Calculated properties

Ga2Al2PSb3 [Cm] | r2SCAN meta-GGA | DOS within ~0.4 eV of EF: 0.048 states/eV per atom
HfAu5 [Cmmm], (010) surface, 6.0 Å film | HSE06 hybrid DFT | electron work function: 5.0 eV